Task: estimate the r2SCAN+rVV10 result for the reaction Si3H8(g) + H* → SiH3* + Si2H6(g) (exchange with a surface group; the two bonds swap partners) at a surface Sn atom next to Ge on Ge(001)-(2×1)-H surface (lateral cell area of 2.56 nm²).
Answer: new Si-Sn bond length in the product 2.57 angstrom